Calculated properties

formula	symmetry	system	theory	remark	electron band mass [m_0]
MgGeO₃	Cm, No. 8	-0.5% uniaxial deformation along [100]	r2SCAN meta-GGA	-	0.30
BaCaHfZrO₆	F4̄3m, No. 216	at the lattice parameters of SrCaHfZrO₆	r2SCAN meta-GGA	-	0.51
InAlO₃	I4/mcm, No. 140	-	DFT (PBE)	-	0.20
O3-NaRhO2	R-3m	+3% biaxial strain in the (0001) plane	r2SCAN meta-GGA	-	1.02
H₂TaNbO₆	R3̄, No. 148	-	DFT-LDA	-	0.52
GaAl2As3	Imm2	at 6 GPa	GLLB-SC	doubtful	0.32
MgZnO₂	P3m1, No. 156	-	DFT (PBE)	-	0.25
Ga₂AlInO₆	R3, No. 146	-	DFT (PBEsol)	-	0.24